First-principles data

Calculations on CaMgSi (Pnma) with r2SCAN with independent particles and r2SCAN's gap, at long wavelengths yield a Δn(ω→0) in the IPA of 0.214 and an independent-particle refractive index in the long-wavelength limit of 4.06. With r2SCAN with independent particles and r2SCAN's gap, at long wavelengths, we obtain for zincblende GaP a Δn(ω→0) in the IPA of 0.000 and an independent-particle refractive index in the long-wavelength limit of 3.09. Experiment gives it a refractive index of 3.452 (zincblende, 300 K). Calculations on paratellurite (TeO2) with r2SCAN with independent particles and HSE06's gap, at long wavelengths yield a Δn(ω→0) in the IPA of 0.116 and an independent-particle refractive index in the long-wavelength limit of 2.21. In experiments on it, the size of the birefringence is 0.16 (paratellurite, single crystal, at 589 nm) and the refractive index is 2.35. With r2SCAN with independent particles and HSE06's gap, at long wavelengths, we obtain for LuSBr (#59) a Δn(ω→0) in the IPA of 0.110 and an independent-particle refractive index in the long-wavelength limit of 2.08. With r2SCAN with independent particles and HSE06's gap, at long wavelengths, we obtain for Sr2P2Se6 (P21/c) a Δn(ω→0) in the IPA of 0.084 and an independent-particle refractive index in the long-wavelength limit of 2.40. Calculations on potassium zinc phosphide (K4ZnP2) (#166) with r2SCAN+rVV10 with independent particles and HSE06's gap, at long wavelengths yield a Δn(ω→0) in the IPA of 0.468 and an independent-particle refractive index in the long-wavelength limit of 2.19. With r2SCAN with independent particles and HSE06's gap, at long wavelengths, we obtain for KMoO2(AsO4) (Fddd) a Δn(ω→0) in the IPA of 0.125 and an independent-particle refractive index in the long-wavelength limit of 1.82. Calculations on lithium strontium phosphide (Li4SrP2) (#166) with r2SCAN+rVV10 with independent particles and HSE06's gap, at long wavelengths yield a Δn(ω→0) in the IPA of 0.151 and an independent-particle refractive index in the long-wavelength limit of 2.60. With r2SCAN with independent particles and HSE06's gap, at long wavelengths, we obtain for potassium niobium molybdenum oxide (KNbMoO6) (#1) a Δn(ω→0) in the IPA of 0.137 and an independent-particle refractive index in the long-wavelength limit of 2.22. Calculations on Hg3Ta2O2F8 (P21/c) with r2SCAN+rVV10 with independent particles and HSE06's gap, at long wavelengths yield a Δn(ω→0) in the IPA of 0.546 and an independent-particle refractive index in the long-wavelength limit of 2.00. With r2SCAN with independent particles and HSE06's gap, at long wavelengths, we obtain for Hg8Sb3O4F15 (#2) a Δn(ω→0) in the IPA of 0.323 and an independent-particle refractive index in the long-wavelength limit of 1.86. Calculations on cesium tin oxide (Cs2SnO2) (#19) with r2SCAN+rVV10 with independent particles and HSE06's gap, at long wavelengths yield a Δn(ω→0) in the IPA of 0.044 and an independent-particle refractive index in the long-wavelength limit of 1.98. With r2SCAN with independent particles and HSE06's gap, at long wavelengths, we obtain for BaTeO3 (#11) a Δn(ω→0) in the IPA of 0.146 and an independent-particle refractive index in the long-wavelength limit of 1.94. Calculations on barium indium oxide (Ba3In2O6) (#139) with r2SCAN with independent particles and G0W0's gap, at long wavelengths yield a Δn(ω→0) in the IPA of 0.028 and an independent-particle refractive index in the long-wavelength limit of 1.97. With r2SCAN with independent particles and HSE06's gap, at long wavelengths, we obtain for SbOCl (#14) a Δn(ω→0) in the IPA of 0.068 and an independent-particle refractive index in the long-wavelength limit of 2.02. Calculations on beta-Li3TaO4 (#15) with r2SCAN+rVV10 with independent particles and HSE06's gap, at long wavelengths yield a Δn(ω→0) in the IPA of 0.034 and an independent-particle refractive index in the long-wavelength limit of 1.91. With r2SCAN with independent particles and HSE06's gap, at long wavelengths, we obtain for Ba3Ge2O4Te3 (#160) a Δn(ω→0) in the IPA of 0.130 and an independent-particle refractive index in the long-wavelength limit of 2.22. Calculations on CaCdPCl (#164) with r2SCAN+rVV10 with independent particles and HSE06's gap, at long wavelengths yield a Δn(ω→0) in the IPA of 0.083 and an independent-particle refractive index in the long-wavelength limit of 2.47. With r2SCAN+rVV10 with independent particles and G0W0's gap, at long wavelengths, we obtain for lithium lanthanum antimonide (Li3LaSb2) (#164) a Δn(ω→0) in the IPA of 0.048 and an independent-particle refractive index in the long-wavelength limit of 3.54. Calculations on SnWO3F2 (#1) with r2SCAN with independent particles and HSE06's gap, at long wavelengths yield a Δn(ω→0) in the IPA of 0.139 and an independent-particle refractive index in the long-wavelength limit of 2.03. With r2SCAN+rVV10 with independent particles and r2SCAN+rVV10's gap, at long wavelengths, we obtain for SbTeCl (#156) a Δn(ω→0) in the IPA of 0.406 and an independent-particle refractive index in the long-wavelength limit of 3.32. Calculations on orthorhombic ZnCl2 with r2SCAN+D4 with independent particles and r2SCAN+D4's gap, at long wavelengths yield a Δn(ω→0) in the IPA of 0.005 and an independent-particle refractive index in the long-wavelength limit of 1.79. As measured, ZnCl2 (phase not stated) has a refractive index of 1.687 (at 589 nm). Calculations on SiC (#166) with r2SCAN+rVV10 with independent particles and HSE06's gap, at long wavelengths yield a Δn(ω→0) in the IPA of 0.270 and an independent-particle refractive index in the long-wavelength limit of 2.64. Measurements on SiC (hexagonal (moissanite), P63mc) find a refractive index of 2.65 (single crystal). Measurements on SiC (phase not stated) find a size of the birefringence of 0.043 (single crystal, at 589 nm). Calculations on barium magnesium molybdenum nitride (Ba2MgMoN4) (#82) with r2SCAN with independent particles and HSE06's gap, at long wavelengths yield a Δn(ω→0) in the IPA of 0.142 and an independent-particle refractive index in the long-wavelength limit of 2.43. With r2SCAN with independent particles and HSE06's gap, at long wavelengths, we obtain for TiGeO3 (#148) a Δn(ω→0) in the IPA of 0.171 and an independent-particle refractive index in the long-wavelength limit of 2.25. Calculations on monoclinic Ag2Mo2O7 with r2SCAN with independent particles and HSE06's gap, at long wavelengths yield a Δn(ω→0) in the IPA of 0.030 and an independent-particle refractive index in the long-wavelength limit of 2.35. Calculations on Rb4(TeO3)Te (#156) with r2SCAN with independent particles and HSE06's gap, at long wavelengths yield a Δn(ω→0) in the IPA of 0.064 and an independent-particle refractive index in the long-wavelength limit of 1.90. With r2SCAN with independent particles and HSE06's gap, at long wavelengths, we obtain for In3AlF6 (Pnnm) a Δn(ω→0) in the IPA of 1.179 and an independent-particle refractive index in the long-wavelength limit of 2.38. With r2SCAN+rVV10 with independent particles and r2SCAN+rVV10's gap, at long wavelengths, we obtain for NaBa2NH2 (P-3m1) a Δn(ω→0) in the IPA of 0.030 and an independent-particle refractive index in the long-wavelength limit of 2.33. With r2SCAN with independent particles and G0W0's gap, at long wavelengths, we obtain for strontium titanium tin oxide (Sr2TiSnO6) (#14) a Δn(ω→0) in the IPA of 0.010 and an independent-particle refractive index in the long-wavelength limit of 2.00. With r2SCAN with independent particles and HSE06's gap, at long wavelengths, we obtain for Ba3ReN4F (#140) a Δn(ω→0) in the IPA of 0.099 and an independent-particle refractive index in the long-wavelength limit of 2.31. Calculations on silver niobium molybdenum oxide (AgNbMoO6) (#4) with r2SCAN with independent particles and HSE06's gap, at long wavelengths yield a Δn(ω→0) in the IPA of 0.133 and an independent-particle refractive index in the long-wavelength limit of 2.37.